Co2N (dicobalt nitride) (Pnnm), (001) in-plane biaxial strain of +0.8% by LDA (VWN) -> density of states within about 0.2 eV of the Fermi energy 0.885 states/eV per atom
SrPdAuSi2 (I-4m2), -2.4% uniaxial strain along [110] by r²SCAN -> density of states within about 0.2 eV of the Fermi energy 0.421 states/eV per atom, E_strained − E_unstrained 3.183 meV per atom, uniaxial tensile stress (negative in compression) -2.363 GPa
Sc2ZnIn (Fm-3m) by HISS -> density of states within about 0.2 eV of the Fermi energy 0.504 states/eV per atom, Fermi-surface average of vF 4.478 10⁵ m/s
ZrAu2Al (Fm-3m) by GGA-PBEsol -> density of states within about 0.2 eV of the Fermi energy 0.345 states/eV per atom, Fermi-surface average of vF 6.982 10⁵ m/s, polycrystalline shear modulus in the Voigt-Reuss-Hill approximation 21.99 GPa, VRH-averaged elastic modulus E 62.95 GPa, C11 165.8 GPa, C12 145.9 GPa
AlRh (I41/amd) by r²SCAN -> density of states within about 0.2 eV of the Fermi energy 0.786 states/eV per atom, Fermi-surface average of vF 4.190 10⁵ m/s, direction-averaged Drude plasma frequency 5.567 eV, basal-plane Drude plasma energy ħω_p 5.947 eV, ωp ∥ c 4.716 eV, orientation-averaged ρλ product 7.690 10⁻¹⁶ Ω m²
Zr4HfRu (P4/mmm) by TM -> density of states within about 0.2 eV of the Fermi energy 1.030 states/eV per atom
Bi2GeS (I-42d) by r²SCAN -> density of states within about 0.2 eV of the Fermi energy 0.436 states/eV per atom
Ru3Ir (P63/mmc) by HSE -> density of states within about 0.2 eV of the Fermi energy 0.700 states/eV per atom
Mg2Os2P (P4/mbm) by vdW-DF-cx -> density of states within about 0.2 eV of the Fermi energy 0.255 states/eV per atom
MgHg2SSe2 (P3m1) by BLYP -> density of states within about 0.2 eV of the Fermi energy 0.504 states/eV per atom
Fe3GaAl2 (P4/mmm), (001) in-plane biaxial strain of -2.4% by r²SCAN (remark: doubtful: it relaxed to a cell whose proportions differ from the given one's by over 8%) -> density of states within about 0.2 eV of the Fermi energy 0.992 states/eV per atom, spin polarisation near the Fermi level -67.19 %, largest local spin magnetic moment μ_spin 2.251 μB, E_strained − E_unstrained 48.69 meV per atom, avg. in-plane stress (+ = tension) -10.49 GPa
ReRh2 (Immm) by HISS -> density of states within about 0.2 eV of the Fermi energy 0.500 states/eV per atom, Fermi-surface average of vF 7.297 10⁵ m/s, polycrystalline shear modulus in the Voigt-Reuss-Hill approximation 209.2 GPa, VRH-averaged elastic modulus E 527.8 GPa, Poisson's ratio (Voigt–Reuss–Hill average) 0.261, polycrystalline P-wave velocity 6.357 km s⁻¹
AgPt2Si (C2/m) by GGA-PBEsol -> density of states within about 0.2 eV of the Fermi energy 0.308 states/eV per atom, polycrystalline shear modulus in the Voigt-Reuss-Hill approximation 36.67 GPa, VRH-averaged elastic modulus E 102.5 GPa, Poisson's ratio (Voigt–Reuss–Hill average) 0.397, polycrystalline P-wave velocity 3.865 km s⁻¹, speed of sound (shear waves, polycrystal) 1.596 km s⁻¹
ScNb4Cu (P4/mmm) by HSE03 -> density of states within about 0.2 eV of the Fermi energy 0.870 states/eV per atom
ordered Hf0.5Zr0.5SeTe (P-3m1), (0001) in-plane biaxial strain of -1% by DFT-LDA -> density of states within about 0.2 eV of the Fermi energy 0.264 states/eV per atom
Cr5Ta (P6/mmm) by HSE (remark: doubtful: differences from other cells or methods may come from unequal k-meshes, smearings or other settings) -> density of states within about 0.2 eV of the Fermi energy 0.488 states/eV per atom
YMoC2 (P63/mmc) by DFT-LDA -> density of states within about 0.2 eV of the Fermi energy 0.433 states/eV per atom
Ag3Pt (I4/mmm) by r2SCAN+SOC -> density of states within about 0.2 eV of the Fermi energy 0.291 states/eV per atom, Fermi-surface average of vF 8.919 10⁵ m/s
Ti6Al2C (P-62m) by GAM -> density of states within about 0.2 eV of the Fermi energy 0.633 states/eV per atom
CsAgAsCl6 (C2), +1% uniaxial strain along [001], other dimensions held by r²SCAN (remark: doubtful: the average over energy may be far from the value at the Fermi level itself, and can even change the other way) -> density of states within about 0.2 eV of the Fermi energy 0.582 states/eV per atom
Ta2CTe2 (R-3m), same cell size and shape as Ta2CSe2 by r²SCAN -> density of states within about 0.2 eV of the Fermi energy 0.177 states/eV per atom
MgLi2SbS4 (I-42m) by vdW-DF3-opt1 -> density of states within about 0.2 eV of the Fermi energy 0.418 states/eV per atom
SrRhGe3 (I4mm) by r²SCAN -> density of states within about 0.2 eV of the Fermi energy 0.341 states/eV per atom
RuNi5Sn2 (I4/mmm) by PBEsol+SOC -> density of states within about 0.2 eV of the Fermi energy 1.247 states/eV per atom, largest local spin magnetic moment μ_spin 0.376 μB, magnitude of the largest atomic orbital magnetic moment 0.025 μB
NbTiC (P4/nmm) by HSE -> density of states within about 0.2 eV of the Fermi energy 0.436 states/eV per atom
PdSn2 (Fm-3m), -1.5% strain applied along the [001] axis by r²SCAN -> density of states within about 0.2 eV of the Fermi energy 0.356 states/eV per atom, Fermi-surface average of vF 10.17 10⁵ m/s, E_strained − E_unstrained 0.717 meV per atom, uniaxial tensile stress (negative in compression) -0.831 GPa
HfTiVN3 (P3m1) by GGA-PBEsol -> density of states within about 0.2 eV of the Fermi energy 0.493 states/eV per atom, polycrystalline shear modulus in the Voigt-Reuss-Hill approximation 176.9 GPa, VRH-averaged elastic modulus E 441.9 GPa, C11 505.0 GPa, C12 150.5 GPa, C13 212.6 GPa
RhSn2 (I4/mcm) by HSE -> density of states within about 0.2 eV of the Fermi energy 0.298 states/eV per atom
SrPdAg4 (P-6m2) by GGA-PBEsol -> density of states within about 0.2 eV of the Fermi energy 0.280 states/eV per atom, polycrystalline shear modulus in the Voigt-Reuss-Hill approximation 37.34 GPa, VRH-averaged elastic modulus E 98.15 GPa, C11 130.3 GPa, C12 59.66 GPa, C13 62.43 GPa
Cu2AuIn (P4/mmm) by r²SCAN -> density of states within about 0.2 eV of the Fermi energy 0.256 states/eV per atom, Fermi-surface average of vF 12.05 10⁵ m/s, direction-averaged Drude plasma frequency 8.658 eV, basal-plane Drude plasma energy ħω_p 8.727 eV, ωp ∥ c 8.517 eV, orientation-averaged ρλ product 8.431 10⁻¹⁶ Ω m²
InGa3AsSb3 (R3m), -4.5% biaxial strain in the (0001) plane by DFT-LDA -> density of states within about 0.2 eV of the Fermi energy 0.109 states/eV per atom, E_strained − E_unstrained 44.90 meV per atom, avg. in-plane stress (+ = tension) -5.968 GPa
ScAgZnAl (F-43m) by GGA-PBEsol (remark: doubtful: the average over energy may be far from the value at the Fermi level itself, and can even change the other way) -> density of states within about 0.2 eV of the Fermi energy 0.302 states/eV per atom